{"formula": "Rh(cyclo[CH2CH2CHCHCH2CHCHCH])(EtCp) adsorbed on Rh(111)", "xc": "rev-vdW-DF2", "remark": "this method missed its lab check", "formation energy (against Rh(s), CH4(g) and H2(g)) [eV]": 12.19}
{"formula": "O2_i molecule in a-In-Ga-Zn-O at an In:Ga:Zn atomic ratio of 5:1:3", "case": "at a void-edge site hosting molecular O2 (S = 1) at q = 0, neither O coordinated to a metal, E_F = E_C, O2 gas reference", "xc": "HSE06", "remark": "a learned potential made the glass; not checked against measurements, and a related check on crystals missed; without dispersion; one site in one model; includes a lasting rearrangement of the glass", "formation energy (charge -2) [eV]": 0.55}
{"formula": "Mo(CH3)F4/Mo(110)", "xc": "RPBE//rev-vdW-DF2", "remark": "the same calculation in rev-vdW-DF2 missed its lab check; some starts fell apart, so it may be short-lived", "formation energy (against Mo(s), CH4(g), HF(g) and H2(g)) [eV]": -1.78}
{"formula": "CHCHCHC adsorbed on Si-terminated ZrSi2(021) (axes c < a < b)", "xc": "rev-vdW-DF2", "remark": "this method missed its lab check", "formation energy (against CH4(g) and H2(g)) [eV]": 4.20}
{"formula": "NH2/Cu(111)", "xc": "RPBE//rev-vdW-DF2", "remark": "the same calculation in rev-vdW-DF2 missed its lab check", "formation energy (against NH3(g) and H2(g)) [eV]": 0.58}
{"formula": "N_O in amorphous In-Ga-Zn-O (In:Ga:Zn = 1:1:2)", "case": "on a threefold O site with Ga (1.84, 1.88 Å) and Zn (1.97 Å) neighbors in the defect-free host, Fermi energy at the conduction band edge, with respect to ½N2 and ½O2", "xc": "HSE06 (relaxed in HSE06)", "remark": "a learned potential made the glass; not checked against measurements, and a related check on crystals missed; one site in one model; includes a lasting rearrangement of the glass", "formation energy (charge +1) [eV]": 4.73}
{"formula": "Ru(C2H5)(CO) adsorbed on Ru(10-15)", "xc": "optB88-vdW//rev-vdW-DF2", "remark": "the same calculation in rev-vdW-DF2 missed its lab check", "formation energy (against Ru(s), CH4(g), H2O(g) and H2(g)) [eV]": 1.65}
{"formula": "NH/Ir(211)", "xc": "RPBE//rev-vdW-DF2", "remark": "the same calculation in rev-vdW-DF2 missed its lab check", "formation energy (against NH3(g) and H2(g)) [eV]": -0.05}